Calculations on HfRuIrTl (F-43m) with DFT-r2SCAN yield a density ρ of 16.47 g/cc, a mean nearest-neighbour (NN) spacing of 2.808 Å, a cell parameter a of 6.485 Å and a ⟨d⟩ from the Tl site to its 8 NNs of 2.808 Å.